Simulation summary

Calculations on LiYS2 (space group I41/amd, no. 141) (+1.6% biaxial strain in (001), no Poisson relaxation) with r²SCAN yield a calculated band-gap energy of 2.4 eV. Calculations on SrCr2Sb2 (space group P-3m1) with PBEsol+DMFT yield a max. long-lived d moment (PM state) of 4.133 Bohr magnetons and a maximum equal-time d-shell moment of 4.263 Bohr magnetons. Calculations on In2AlPSb2 (space group Imm2, no. 44) with SG4 yield an average volume per atom of 29 Å^3/atom. With SCAN+rVV10, we obtain for Ti3C2Sn MAX phase (space group P63/mmc) a near-Fermi-level density of states (DOS, window half-width ≈ 0.4 eV) of 0.315 states/eV per atom. Calculations on W2IrRh (space group I4/mmm, no. 139) with GGA-PBEsol yield a ρ(300 K) of 8 μΩ cm. With DFT-LDA, we obtain for ordered In0.5Al0.5Te (space group Cm, no. 8) a formation energy per atom of -0.3 eV atom⁻¹. Calculations on YAlIn2F8 (space group P-1, no. 2) with r2SCAN+rVV10 yield a formation energy per atom of -3.4 eV atom⁻¹. With HSE, we obtain for Ba4Zr3PbO12 (space group Im-3m, no. 229) (-1.6% strain applied along the [111] axis) a lowest ω_opt(Γ) (< 0 if imaginary) of 44.02 cm^-1.